formula, space group, functional, computed energy band gap [eV]
Sr2La2NiO7, "C2, No. 5", HSEsol, 3.4
SrY2Te4, "I-42d, No. 122", r2SCAN+rVV10, 1.6